First-principles data

- SrCoN in P4/mmm, no. 123: r²SCAN highest magnetic moment on any atom 1.36 μ_B, volume magnetization μ0M 0.00 T, magnetic energy difference ΔE = E_other − EFM (lowest-energy other order) -328 meV per magnetic atom
- MnFeCoAl2B2 in P2/m, no. 10: r²SCAN highest magnetic moment on any atom 1.83 μ_B, volume magnetization μ0M 0.00 T, abs((N_↑ − N_↓)/(N_↑ + N_↓)) at EF 0.00 %, magnetic energy difference ΔE = E_other − EFM (lowest-energy other order) -40 meV per magnetic atom